1. Cs (Fm-3m): MS2 lattice parameter a 7.848 angstrom